With r²SCAN, we obtain for C on O's site with added H near the interface of amorphous SiO2 on amorphous InGaZnO4 (6.4 Å into the amorphous InGaZnO4 from interface 2) (remark: one site in one model; includes a wider rearrangement of the stack; an unsure charge correction; its depth differs with its charge; not checked against measurements) an energy required to remove the H atom to a free neutral atom at fixed defect charge +6 of 1.17 eV, an energy required to remove the H atom to a free neutral atom at fixed defect charge +4 of 1.59 eV, an energy required to remove the H atom to a free neutral atom at fixed defect charge +3 of 3.62 eV, a hydrogen binding energy (positive when bound, relative to the free atom) for EF at the top of the valence band of amorphous InGaZnO4 of 4.40 eV, an E_bind of H (isolated-atom reference, positive = stable against loss of the atom), EF at mid-gap of amorphous InGaZnO4 of 3.64 eV and an energy required to remove the H atom to a free atom, with the Fermi level at the CBM of amorphous InGaZnO4 of 3.41 eV.
Calculations on Mg at the Σ3 (111)[1-10] symmetric tilt grain boundary (coherent twin) in fcc Ir (substituting for Ir, 3.12 solute atoms per nm²) with LAK + Landauer transport (remark: the same calculation in r2SCAN missed its lab check on pure metals' clean boundaries; may not be converged) yield an increase in resistance-area product over the clean boundary of 0.296 fΩ m², an area-specific resistance of 0.395 fΩ m², a mean reflection coefficient for electrons of 42.3 % and an areal Landauer conductance of 1.071 ×10¹⁵ S/m².
Calculations on an O-vacancy center near the interface of a nitrided SiO2 gate dielectric on polar-oriented 4H-SiC (2.1 Å into the amorphous SiO2 from interface 1, the Si face, (0001), of 4H-SiC against nitrided SiO2, total charge 0, reaction: Si-Si + H2O → Si-OH + H-Si) with HSE06 (remark: one path at one site in one model; not checked against measurements) yield a formation energy of the initial state from the neutral site and gas-phase H2O of -0.32 eV, an energy of the transition state with respect to the neutral site plus free H2O of 0.44 eV and an energy of the final state with respect to the neutral site plus free H2O of -2.16 eV.
Calculations on Pt–ring bond cleavage in Pt(cyclo[CCHCHCHCH])(CH3)3* on Pt(111) to give adsorbed Pt(CH3)3 and adsorbed cyclo[CCHCHCHCH] with harmonic transition-state theory on rev-vdW-DF2 (remark: this method missed its lab check on barriers; the saddle has no imaginary mode on a rigid slab) yield a log10 of the reverse rate coefficient in s⁻¹ per surface site at 300 °C, for unit coverages of the reacting species of 9.3.
Calculations on wurtzite-type Al0.67Sc0.33N with calcium substituted on 2.08% and silicon on 2.08% of the cation sites (no applied stress, one quasirandom Al30Sc16SiCaN48 supercell, single-domain homogeneous reversal by way of the h-BN-type structure) with r2SCAN+rVV10 (remark: this method missed its lab check; real films switch at far lower fields) yield a forward intrinsic coercive field (maximum-slope estimate from the switching path) of 13.2 MV/cm and an intrinsic switching field from the maximum slope of the energy path, backward of 12.9 MV/cm.
Calculations on a surface O atom (bonded to 2 Sn, and to Ga of the adsorbate; 0.7 Å below the adsorbate-free surface's top heavy atom) beside the adsorbed product of the step O-GaEt2* + H2O → O-GaEt(OH)* + C2H6 (earlier: GaEt3 binds at O-H and loses Et as C2H6) on hydroxylated rutile SnO2(110) (OH_t 4.7 nm⁻², OH_br 4.7 nm⁻²) (adsorbed at a surface density of 0.78 × 10¹⁴ per cm²) with r2SCAN on r2SCAN+rVV10 geometries (remark: the product may have lower forms) yield a ground-state partial charge on O from Bader analysis of -1.29 e and a Bader charge of O with the core hole (hole charge included) of -0.79 e.
With rev-vdW-DF2, we obtain for the band of the antisymmetric Si-N stretch of NH bonded to two Si (mixed with the bend of CH bonded to two C and Ru; one mode per cell) at the reacting site after the step Ru(chd)(CO)3 → Ru(chd)(CO)2* + CO (chd = 1,3-cyclohexadiene) on β-Si3N4(0001) with 6.0 NH2 and 6.0 NH per nm² (1.5 nm² cell) (remark: such values missed their lab check in r2SCAN+rVV10; the product may have lower forms) a harmonic vibrational frequency of 900 cm-1.
With HSE06-D3(BJ)//r2SCAN+rVV10, we obtain for the reaction O-Ta(NMe2)4* → O-TaH(NMe2)3* + MeN=CH2 (β-hydride elimination; following O-H* + Ta(NMe2)5 → O-Ta(NMe2)4* + HNMe2; the grafted Ta is bonded to one O of the surface) on α-cristobalite SiO2(101) with 4.9 single silanols per nm² (1.63 nm² cell) (remark: not checked against measurements) a reaction energy ΔE with the products at infinite separation of 2.19 eV, a ΔE_rxn,sep at the best site found of 1.89 eV, a reaction energy with the products still adsorbed of 1.80 eV and an E_des of the gas-phase product of 0.39 eV.
Calculations on the band of the symmetric stretch of H bonded to Mo and Si (mixed with the antisymmetric stretch of H bonded to Mo and Si; 2 modes per cell) at the reacting site before the step SiH3* → SiH2* + H* (earlier: SiH4 dissociates at its bond to H) on bare Mo(110) (1.1 nm² cell) with rev-vdW-DF2 (remark: not checked against measurements) yield an infrared intensity per cell for polarization perpendicular to the surface of 21 km/mol.
With PBEsol on HSE06 geometries, we obtain for a H_i-Al_Si pair in hafnon (hafnium silicate) (charge +1, spin 1/2, about C1 symmetry, nucleus: O with 1 Si at 1.63 Å and 2 Hf at 2.11 to 2.31 Å, 2.83 Å from the atom with the most spin) (remark: the sign means little, as η is near 1) a quadrupolar coupling constant χ of oxygen-17 of 2.35 MHz.
With rev-vdW-DF2//r2SCAN+rVV10, we obtain for the removal of one surface atom as Ti(g) on rearranged form of bare C54-TiSi2(001), after adsorbing 23.0 F per nm² (1.57 nm² cell) (remark: not checked against measurements; a rebuilt layer, which a real surface needn't reach; an upper bound; r2SCAN+rVV10's magnetism here may be an artefact) a ΔE_removal at the most favorable site found, with any ligands drawn from the surface of 7.10 eV.
With r2SCAN+rVV10 on r2SCAN geometries, we obtain for one impact of a neutral 50 eV Ar atom on H-passivated 2×1 Si(100) surface with each dimer atom capped by a single H (incident at 75° from the normal, on a line that passes 1.98 Å from H 1.4 Å above the top and 1.01 Å from H 1.4 Å above the top, slab at 0 K, at the moment of the greatest force on the projectile) (remark: not checked against measurements; one trajectory, not a mean) a relative potential energy (reference: substrate at rest, projectile far from the surface) of 2.41 eV.
With LDA, we obtain for antipolar orthorhombic Pbca Hf0.5Zr0.5O2 with cation fractions of 3.12% calcium and 6.25% tantalum (fully relaxed, single Zr15Hf14Ta2CaO64 SQS) (remark: not checked against measurements) a short lattice constant of the pseudocubic cell of 4.966 Å, an intermediate pseudocubic lattice constant of 5.017 Å and a longest cell edge in the pseudocubic setting of 5.193 Å.
With HSE06 on r2SCAN geometries, we obtain for the F-43m InAs host with phosphorus incorporated at 3.12% of the arsenic lattice positions (5.6×10²⁰ cm⁻³) (periodic dopant array, charge state q = 0, cell fixed to the undoped r2SCAN+rVV10 lattice, no SOC) (remark: not checked against measurements) an impurity potential seen by electrons 1.27 eV from EC at a crystal momentum transfer of 0.90 Å⁻¹ (rms matrix element × V_cell) of 17 eV Å³.
With transition-state theory with Eckart tunneling on ωB97M-V//ωB97X-D3(BJ), we obtain for the gas-phase protolysis Pt(MeCp)(CH3)3 + HBr → Pt(MeCp)(CH3)2Br + CH4 (remark: this method missed its lab check on rates) a log10 of the per-collision reaction probability at 100 °C in the high-pressure limit of -17.4, a log10 of the per-collision reaction probability at 200 °C in the high-pressure limit of -14.7, a log10 of the per-collision reaction probability at 300 °C in the high-pressure limit of -12.9 and a log10 of the per-collision reaction probability at 400 °C in the high-pressure limit of -11.6.
Calculations on a C atom (bonded to 3 H and Si; one of 3 alike) of intact adsorbed SiMe3Cl on a-HfO2 (6.7 F/nm²) (adsorbed at a surface density of 0.84 × 10¹⁴ per cm²) with r2SCAN+rVV10 (remark: one small patch, and a learned potential made the glass; the surface is metastable, as it has a lower form) yield a length of the C–H bond of 1.09 Å, a length of the C–Si bond of 1.85 Å and a perpendicular height above the outermost heavy atom of the adsorbate-free substrate of 1.9 Å.